Computed values

crystal	system	functional	remark	change in vacuum level on surface modification, aligned to the potential in the slab interior [eV]
O/H-Ge(111) (one H atop every surface Ge, 0.8 O per nm²)	1.25 nm² slab cell	rev-vdW-DF2//r2SCAN+rVV10	r2SCAN+rVV10 missed its lab check on level shifts	0.06
initially bare GaN(10-10), after replacing 6.1 N per nm² by 3 F each	0.99 nm² slab cell	RPBE//r2SCAN+rVV10	a rebuilt layer, which a real surface needn't reach	2.69
a rearranged form of bare monoclinic ZrO2(001), after adsorbing 0.9 HBr per nm²	1.07 nm² cell	r2SCAN+rVV10	-	-0.23
HF-covered tetragonal SrTiO3(001), TiO2-terminated, at 5.0 HF per nm², starting from the bare surface	1.21 nm² slab cell	HSE06//r2SCAN+rVV10	a rebuilt layer, which a real surface needn't reach	0.49